Calculated properties

crystal  space group  functional  ΔEf [eV per atom]
CsVTeO6  Ima2  r2SCAN  -1.9